DFT results

At the PET-MAD-S 1.6 (machine-learned potential) level, Pd2SiGe (space group Pmc21) shows a volume of 15.5 Å³ per atom.